First-principles data

[PBEsol ΔSCF on r²SCAN+rVV10 geometries] Si(100)-(2×1), with one F on each dimer atom, surface F atom (bonded to B of the adsorbate; 0.5 Å above the adsorbate-free surface's top heavy atom) beside reacted BCl3 (split into BCl2F (with F from the slab, with no bond to the surface) and Cl (on Si)), coverage 0.85 per nm² (remark: its lab check passed, but had no case like this; other products may be lower): core-level F 1s binding energy (from the vacuum level of the adsorbate-free surface, calibrated to one measured line) = 692.87 eV
[r²SCAN ΔSCF on r²SCAN+rVV10 geometries] clean (100) surface of TiN, F atom (in C2F3O2; bonded to C; one of 3 alike) of reacted CF3COOH (split into C2F3O2 (on Ti) and H (on N)), adsorption density 0.86 nm⁻² (remark: its lab check passed, but had no case like this; other products may be lower; the hole is probably overscreened in this small cell; a charge-transfer final state, so the main line may lie higher): core-level F 1s binding energy (from the Fermi level, calibrated to one measured line) = 689.16 eV
[r²SCAN ΔSCF on r²SCAN+rVV10 geometries] OH-terminated amorphous InGaZnO4 (6.9 OH nm⁻²), F atom (bonded to W; accepting an H bond from O; one of 4 alike) of intact adsorbed WF6, adsorption density 0.86 nm⁻² (remark: its lab check passed, but had no case like this; one small patch, and a learned potential made the glass; the surface is metastable, as it has a lower form; a bond of the surface opens): core-level F 1s binding energy (from the vacuum level of the adsorbate-free surface, calibrated to one measured line) = 689.85 eV
[HSE06 ΔSCF on r²SCAN+rVV10 geometries] CH3-terminated amorphous SiO2 (4.1 Si-CH3 nm⁻²), F atom (bonded to Si of the surface) of reacted NF3 (split into CH3F2N (with CH3 from the slab, with no bond to the surface) and F (on Si)), adsorption density 0.69 nm⁻² (remark: its lab check passed, but had no case like this; one small patch, and a learned potential made the glass; other products may be lower): core-level F 1s binding energy (from the vacuum level of the adsorbate-free surface, calibrated to one measured line) = 691.86 eV
[HSE06 ΔSCF on r²SCAN+rVV10 geometries] AlN(0001) with 75% NH2 and 25% NH3 on the top-layer Al sites, F atom (in CHF2; bonded to C; accepting 2 H bonds from N; one of 2 alike) of reacted CF2 (turned into CHF2 (with H from the slab, on N)), adsorption density 1.00 nm⁻² (remark: its lab check passed, but had no case like this; the slab has an unscreened polarization field; the slab's own field lowers the top's lines by roughly 0.55 eV against the substrate's; other products may be lower): core-level F 1s binding energy (from the vacuum level of the adsorbate-free surface, calibrated to one measured line) = 690.32 eV
[PBEsol ΔSCF on r²SCAN+rVV10 geometries] bare NiSi (010) substrate (Pnma axes, b < a, c), F atom (in CF2; bonded to C; one of 2 alike) of reacted CF3 (split into CF2 (on Si) and F (on Si)), adsorption density 0.89 nm⁻² (remark: its lab check passed, but had no case like this; the thin slab distorts; the surface is metastable, as it has a lower form; other products may be lower): core-level F 1s binding energy (from the Fermi level, calibrated to one measured line) = 685.97 eV
[PBEsol ΔSCF on r²SCAN+rVV10 geometries] gaseous trifluoroacetylacetone (enol) (Htfac), F atom (bonded to C; one of 3 alike), isolated, in vacuum: core-level F 1s binding energy (from the vacuum level, calibrated to one measured line) = 693.92 eV, core-level F 1s binding-energy shift (relative to F bonded to H in gaseous HF) = -0.39 eV
[PBEsol ΔSCF on r²SCAN+rVV10 geometries] bare TiSi2 (001) substrate (C54 phase), F atom (bonded to C; F-C 1.35 Å; one of 2 alike) of intact adsorbed hexafluorobutadiene, adsorption density 0.64 nm⁻² (remark: its lab check passed, but had no case like this; the thin slab distorts; the surface is metastable, as it has a lower form; at best metastable, as a reacted form is lower): core-level F 1s binding energy (from the Fermi level, calibrated to one measured line) = 687.16 eV